Computed values

Compound	Symmetry	Case	measured	Functional	Remark	Result
SrTa2O6 (strontium metatantalate)	P4/mmm, no. 123	+2% biaxial (001) strain at constant perpendicular cell length	unstrained SrTa2O6 (orthorhombic, Pnma): band gap = 4.4 eV	DFT (r2SCAN)	-	theoretical minimum direct energy gap 3.173 eV
CaPb4Te5	I4/m	-	-	PET-OMat-S (machine-learned potential)	-	G_H 19.48 GPa; aggregate Young's modulus Y (VRH) 50.12 GPa; elastic constant C11 83.52 GPa; elastic constant C12 22.76 GPa; elastic constant C13 11.23 GPa; elastic constant C33 94.69 GPa
Ta8Pt	I4/mmm	-	-	SevenNet-0 (machine-learned potential)	-	G_H 19.54 GPa; aggregate Young's modulus Y (VRH) 56.89 GPa; elastic constant C11 248.1 GPa; elastic constant C12 191.9 GPa; elastic constant C13 198.2 GPa; elastic constant C33 244.6 GPa
Ba2SrAlO	P4/mmm	on the lattice of Ba2SrInO	-	DFT (r2SCAN)	-	mean nearest-neighbor separation 2.892 Å; average nearest-neighbor distance at the 12-coordinate Al site 3.832 Å
HgLi2SiSeTe3	P1, no. 1	-	-	DFT-PBEsol	-	hole eff. mass (directional harmonic avg.) 1.134 m_0
Zn2PdCu3Ca	Fmm2, no. 42	-1.6% (001) biaxial strain	-	SevenNet-0 (machine-learned potential)	-	strain energy per atom 3.554 meV/atom; average in-plane normal stress (+ tensile, − compressive) -2.366 GPa
Mn2Ag2MgO6	R-3, no. 148	-	-	DFT-PBEsol	-	CBM effective mass 1.81 m_0
HfZn2GeO6	R3, no. 146	-	-	SevenNet-0 (machine-learned potential)	without LO-TO splitting	top zone-centre optical mode 764 1/cm
Re3Si	Fm-3m, no. 225	using the Ti3Si cell parameters	-	MACE-MPA-0 (machine-learned potential)	-	bulk modulus B_0 244 GPa
Al5CoTi2	C2/m, no. 12	-	-	LAK	doubtful: it includes the strain energy of another functional's geometry	ΔH_f -0.20 eV per atom
CuMo2Al3	P4/mmm, no. 123	+1% (001) biaxial strain	-	hybrid DFT (HSE06)	-	theoretical bandgap 0.00 eV
Zr4CoN5	I4/m, no. 87	non-spin-polarized	-	hybrid DFT (HSE06)	-	volume 11.3 Å³ per atom
MoTi4C2N3	R3m, no. 160	-	-	DFT-PBEsol	-	mass density 6.083 g/cm^3; mean nearest-neighbor separation 2.108 Å; cell length a 3.003 Å; lattice constant c 37.06 Å; average nearest-neighbor distance at the 6-coordinate Mo site 2.163 Å
TlCaNaGe	F-43m, no. 216	-	-	DFT (r2SCAN)	-	ΔH_f -0.32 eV per atom
Sc2SbSe	R-3m, no. 166	-	-	DFT-PBEsol	-	DOS within ~0.2 eV of E_F 0.482 states/eV per atom; mean Fermi velocity ⟨v_F⟩ 4.838 10⁵ m/s; G_H 45.85 GPa; aggregate Young's modulus Y (VRH) 115.3 GPa; elastic constant C11 133.1 GPa; elastic constant C12 39.28 GPa
SnCaSrO4	Cmcm, no. 63	-	-	rigid-ion Morse (force field)	-	volume 14.4 Å³ per atom
Al3Pt2Nb	P4/mmm, no. 123	-	-	PBEsol+DMFT	-	largest paramagnetic-state d-shell local moment at long times 0.081 Bohr magnetons; maximum instantaneous local moment of a d shell 1.712 Bohr magnetons; quasiparticle mass enhancement factor m*/m_b 1.032
PtCu3Al3	R3m	-	-	SOGGA	-	DOS within ~0.2 eV of E_F 0.340 states/eV per atom
CdAs2 (cadmium diarsenide)	I4_122, no. 98	+2% biaxial (110) strain at constant perpendicular cell length	-	DFT-PBEsol	-	strong-absorption onset (α = 10 μm⁻¹) 1.474 eV; reflectivity at 589 nm 51.05 %; refractive index at 589 nm 5.104; extinction coefficient at 589 nm 2.109; refractive index at 193 nm 1.083; extinction coefficient at 193 nm 2.231
Pt3ReO6	Cmmm, no. 65	using the MnPt3O6 cell parameters	-	r2SCAN+rVV10	-	DOS within ~0.2 eV of E_F 0.488 states/eV per atom
Hf2Ti2PdCu	Cmmm	-1.2% biaxial strain in the (001) plane	-	DFT-PBEsol	-	volume 16.8 Å³ per atom
Ga6AsSb5	Pmm2, no. 25	-	-	PET-OMat-S (machine-learned potential)	-	Debye temperature Θ_D from the average sound velocity 254.0 K
Nb2ZrCaO8	I-4m2, no. 119	shear strain of +1.5% between the [110] and [001] directions	-	DFT-PBEsol	-	strong-absorption onset (α = 10 μm⁻¹) 4.241 eV; reflectivity at 589 nm 15.62 %; refractive index at 589 nm 2.307; extinction coefficient at 589 nm 0.000; refractive index at 193 nm 2.426; extinction coefficient at 193 nm 1.378
PbPdMgLi	F-43m, no. 216	-	-	DFT (r2SCAN)	-	bulk modulus B_0 69 GPa